Calculated properties

When LaBiO3 [P2_1/c] is calculated with DFT (r2SCAN), the electron band mass is 0.66 m_e.
We ran BEEF-vdW on CaMg2P2O8 [P-3] and found that its electron band mass is 0.53 m_e.
When Zr2TiS3Se3 [Cm] is calculated with r2SCAN+D3(BJ) (remark: doubtful), the electron band mass is 0.69 m_e.
When Cs2PdTe2 [Immm] is calculated with DFT (r2SCAN), the electron band mass is 0.66 m_e.
We ran DFT (r2SCAN) on Cu2InAlSe4 [Fmm2] and found that its electron band mass is 0.09 m_e.
When CsGaSe2 [C2/c] is calculated with r2SCAN+SOC (remark: doubtful), the electron band mass is 0.73 m_e.
When YSc2Al2N5 [C2/m] is calculated with DFT (r2SCAN), the electron band mass is 0.41 m_e.
When BaY2O4 (barium yttrium oxide) [Fd-3m] is calculated with mBJ, the electron band mass is 0.87 m_e.
When CsRbAu2O2 [Immm] is calculated with DFT-PBEsol, the electron band mass is 0.32 m_e.
We ran DFT (r2SCAN) on LuZnPO [C2/m] and found that its electron band mass is 0.35 m_e.
We ran HISS on FrK2As [Fm-3m] and found that its electron band mass is 0.13 m_e.
We ran DFT-PBEsol on Sc2AsPO8 [Amm2] and found that its electron band mass is 0.97 m_e.
When BaZnSeS [P2/m] is calculated with DFT (LDA), the electron band mass is 0.31 m_e.
When Cs2SnZn2Te4 [C2/m] is calculated with r2SCAN+SOC (remark: doubtful), the electron band mass is 0.35 m_e.
We ran r2SCAN+D3(BJ) on a sheet of Hf2Zr3S7Se3 [Cm] (1 layer) (remark: doubtful) and found that its electron band mass is 0.50 m_e.
When Sr4TeSeH4 [P2/m] is calculated with BEEF-vdW, the electron band mass is 0.45 m_e.